Q: What does r2SCAN+rVV10 give for Mn5AgAs2 in Amm2 (remark: the magnetic order is undecided)?
A: The highest magnetic moment on any atom is 4.27 μB, the μ_0M_s is 0.00 T, the spin polarization ratio at the Fermi energy (absolute value) is 0.00 % and the energy by which FM order is favored over the best competing order is -120 meV per magnetic atom.

Task: estimate the r2SCAN+U result for LaNiO2 in C2/m, no. 12.
Answer: decomposition energy ΔEd (compound minus competing phases) 266 meV/atom

Task: estimate the r2SCAN result for Ag4CdFe2TiO8 in C2/m.
Answer: theoretical density 6.58 g cm⁻³ and cohesive energy of the solid 4.42 eV per atom

Task: estimate the r2SCAN+rVV10 result for AlSi2Bi in P2221.
Answer: net magnetization 0.00 μ_B/atom

Task: estimate the r2SCAN result for the (021) face of Ge (germanium) in P21, no. 4.
Answer: surface formation energy 0.87 J/m^2
When Ge (Fd-3m) is measured, the surface energy is 1.06 J/m² ({111} implied).

Task: estimate the r2SCAN+rVV10 result for the (101) surface of Fe2Ge in Pbcm (remark: perhaps lowered by a distortion).
Answer: surface formation energy 1.52 J/m^2

Q: What does r2SCAN give for CuZn2FeO4 in P-3m1?
A: The shear modulus μ is 42 GPa and the Young's modulus is 115 GPa.

Task: estimate the r2SCAN result for FeTaO4 (iron(III) tantalate) in Pca21, no. 29.
Answer: highest magnetic moment on any atom 3.64 μB, μ_0M_s 0.00 T and energy by which FM order is favored over the best competing order -327.9 meV per magnetic atom
In experiments on FeTaO4 (P42/mnm), the ordered moment is 2.96 μB (for Fe, 77 K).

Task: estimate the r2SCAN result for Ho4Ga2AlSi2 in Amm2.
Answer: volume per atom 21.3 Å3/atom

Task: estimate the r2SCAN+rVV10 result for Cs2SrCdI6 in R3.
Answer: volume per atom 49.3 Å3/atom

Q: What does r2SCAN+rVV10 give for the (11-23) face of Li2Sn3S4 in R-3m, no. 166 (remark: perhaps lowered by a distortion)?
A: The surface formation energy is 0.17 J/m^2.

Q: What does HSE06 give for YZn2AlSe5 in R3m?
A: The calculated smallest direct gap is 1.11 eV and the bandgap calculated with spin–orbit coupling (SOC) is 0.98 eV.